{"formula": "AlB3N4", "sg": "Imm2, no. 44", "xc": "GFN1-xTB (tight binding)", "remark": "doubtful: it relaxed to a cell whose proportions differ from the given one's by over 8%", "hole mass (harmonic mean over directions) [m_e]": 1.351}
{"formula": "W2Mo2SSe7", "sg": "Pm", "case": "+3% biaxial strain in the (001) plane", "xc": "LDA", "hole mass (harmonic mean over directions) [m_e]": 0.755}
{"formula": "ordered Sn0.2Si0.8C", "sg": "R3m, no. 160", "case": "9 GPa", "xc": "PBE0+D3(BJ)-ATM", "calculated band gap [eV]": 2.5}
{"formula": "BaSrReSnO6", "sg": "P3m1, no. 156", "case": "at the lattice parameters of BaSrMnSnO6", "xc": "PBEsol", "calculated band gap [eV]": 0.0}
{"formula": "ZrPtS4", "sg": "P2/m, no. 10", "case": "ε_biax = -3% in the (100) plane", "xc": "PBE+D3(BJ)", "energy relative to the unstrained cell [meV/atom]": 17.39, "mean in-plane stress, positive in tension [GPa]": -4.705}
{"formula": "HgZnAsI", "sg": "P3m1, no. 156", "case": "at the lattice parameters of CdZnAsI", "xc": "PBE+D3(BJ)", "lowest optical phonon at the zone centre (negative if imaginary) [cm⁻¹]": 16.43}
{"formula": "CdSnSTe", "sg": "P4/mmm, no. 123", "case": "at the lattice parameters of PbSnSTe", "xc": "r2SCAN", "mean distance to the nearest neighbour [Å]": 3.093, "mean distance from the Cd site to its 6 nearest neighbours [Å]": 3.103}
{"formula": "Hf2ZrTaSe8", "case": "2D form, uniaxial strain of +1% in the sheet plane, transverse to the shortest primitive vector", "xc": "WC", "density of states within about 0.2 eV of the Fermi level [states/eV per atom]": 0.312}
{"formula": "MgO", "sg": "Pm-3n, no. 223", "xc": "LDA", "remark": "doubtful: it includes the strain energy of another functional's geometry", "energy relative to the rocksalt structure [meV/atom]": 236.9}
{"formula": "fluorite-type NiSi2", "case": "ε_biax = +2% in the (111) plane", "xc": "rSCAN", "density of states within about 0.2 eV of the Fermi level [states/eV per atom]": 0.281, "mean Fermi velocity [10⁵ m/s]": 6.622, "mean in-plane stress, positive in tension [GPa]": 5.647}
{"formula": "GaAlO3", "sg": "Cm, no. 8", "xc": "PBEsol", "remark": "doubtful", "hole mass (harmonic mean over directions) [m_e]": 4.445}
{"formula": "PbSi3Ge4", "sg": "P3m1", "xc": "LDA", "density of states within about 0.2 eV of the Fermi level [states/eV per atom]": 0.157}